Computed values

Task: estimate the DFT-r2SCAN result for monoclinic Zr4Co3Ge (No. 6).
Answer: average net Bader charge per Zr atom 1.38 e, average net Bader charge per Co atom -1.36 e and average net Bader charge per Ge atom -1.46 e

Q: What does DFT-r2SCAN give for Y2Al2SnSi (Amm2)?
A: The heat of formation is -0.6 eV/atom.

Q: What does r2SCAN+U give for monoclinic Bi2CoMnO6 (No. 15)?
A: The average net Bader charge per Bi atom is 1.95 e, the average net Bader charge per Co atom is 1.43 e, the average net Bader charge per Mn atom is 1.99 e and the average net Bader charge per O atom is -1.22 e.

Q: What does DFT-r2SCAN give for Ta6CrFe5 (Cmmm)?
A: The electronic density of states at the Fermi level N(EF) is 0.59 per eV per atom.

Task: estimate the DFT-r2SCAN result for monoclinic La2IrSn (No. 11).
Answer: Sn 5s electron count per atom (filled states) 1.4, barycentre of the filled part of the Sn 5s band referenced to the Fermi energy -7.25 eV, Sn 5p electron count per atom (filled states) 2.8 and barycentre of the filled part of the Sn 5p band referenced to the Fermi energy -1.99 eV

Q: What does DFT-r2SCAN give for tetragonal MnNi3Pt12 (No. 123)?
A: The average net Bader charge per Mn atom is 1.14 e, the average net Bader charge per Ni atom is 0.55 e and the average net Bader charge per Pt atom is -0.23 e.

Q: What does DFT-r2SCAN give for orthorhombic La3PdAu2 (No. 65)?
A: The Au 5d electron count per atom (filled states) is 9.5 and the barycentre of the filled part of the Au 5d band referenced to the Fermi energy is -4.90 eV.

Task: estimate the r2SCAN+rVV10 result for orthorhombic C10H10BiN11 (No. 36).
Answer: electron band mass 8.40 m_e

Task: estimate the DFT-r2SCAN result for orthorhombic VW4Mo4 (No. 69).
Answer: hyperbolic bandwidth 0.00 eV and average interband ε₂ between 800 and 2500 nm 26

Task: estimate the r2SCAN+rVV10 result for monoclinic Tl5USe5 (No. 12).
Answer: heat of formation -0.7 eV/atom

Task: estimate the DFT-r2SCAN result for tetragonal PdInGa4 (No. 140).
Answer: hyperbolic bandwidth 0.00 eV and average interband ε₂ between 800 and 2500 nm 70

Q: What does DFT-r2SCAN give for orthorhombic BaRhGa3 (No. 74)?
A: The CIELAB lightness is 79, the color coordinate a* is -1, the colour coordinate b* is 1 and the chroma C* is 1.

Q: What does DFT-HSE06 give for monoclinic CaIrVO6 (No. 15)?
A: The maximum absolute local magnetic moment on Ir (atomic-sphere integration) is 0.78 Bohr magnetons and the maximum absolute local magnetic moment on O (atomic-sphere integration) is 0.31 Bohr magnetons.

Q: What does r2SCAN+U give for monoclinic KCo(HCO2)3 (No. 15)?
A: The magnetic moment is 0.2 μB/atom.

Q: What does r2SCAN+rVV10 give for RbLaGeSe4 (P21)?
A: The me*[010] is 0.43 m_e, the electron effective mass along a direction 6° from [100] is 1.3 m_e and the electron mass 6° off the ab-plane normal is 4.2 m_e.

Q: What does DFT-r2SCAN give for cubic La4MgIn12 (No. 229)?
A: The mean atomic volume is 27 Å³/atom.

Task: estimate the DFT-r2SCAN result for tetragonal SmFe4Al8 (No. 139).
Answer: interband contribution to ε2 at 3 eV 16 and interband contribution to ε2 at 5 eV 13

Task: estimate the DFT-r2SCAN result for rhombohedral Mn4GaGe3 (No. 146).
Answer: Mn-3d N(EF) per eV per Mn atom 0.74, Ga-4s N(EF) per eV per Ga atom 0.051, Ga-4p N(EF) per eV per Ga atom 0.27, Ge-4s N(EF) per eV per Ge atom 0.039 and Ge-4p N(EF) per eV per Ge atom 0.25

When FeO (Fm-3m) is measured, the refractive index is 2.32 (at 589 nm, approximate value) and the electronic permittivity is 11.13 (298 K, IR reflectivity).
Q: What does r2SCAN+U shifted to the HSE06 gap give for monoclinic FeO (No. 15)?
A: The long-wavelength index of refraction is 2.18, the ε∞ is 4.75, the optical constant n at 589 nm is 2.26, the double refraction at long wavelengths is 0.050, the birefringence (λ = 589 nm) is 0.071 and the absorption threshold for vertical transitions at α = 1 μm⁻¹ is 3.41 eV.

Q: What does r2SCAN+rVV10 give for orthorhombic LaGeBi (No. 63)?
A: The average interband ε₂ between 800 and 2500 nm is 25.

Q: What does DFT-r2SCAN give for orthorhombic AgPt3O6 (No. 65)?
A: The local magnetic moment on Ag is 0.23 Bohr magnetons.

Task: estimate the DFT-r2SCAN result for monoclinic TlCmW2O8 (No. 15).
Answer: shortest W–O distance 1.78 Å, minimum Cm–O interatomic distance 2.36 Å and shortest Tl–O distance 2.84 Å

Task: estimate the DFT-r2SCAN result for tetragonal SrLaY2Fe (No. 123).
Answer: La quadrupolar coupling constant CQ (absolute value) 4.69 MHz, position of the highest-frequency peak in the lanthanum NQR spectrum 1.01 MHz, EFG Vzz (Y) -11.2 ×10²¹ V/m², quadrupole asymmetry parameter for yttrium 0.10, EFG Vzz (Fe) 2.19 ×10²¹ V/m² and quadrupole asymmetry parameter for iron 0.00

Task: estimate the DFT-r2SCAN result for tetragonal BaIr2Zn2B (No. 123).
Answer: bare intraband plasma frequency ħω_p 3.76 eV, energy of the lowest plasmon mode 13.00 eV, solar absorptance of an opaque sample 56 %, T_vis of a 10 nm film 33 %, hyperbolic bandwidth 0.00 eV and average interband ε₂ between 800 and 2500 nm 8.0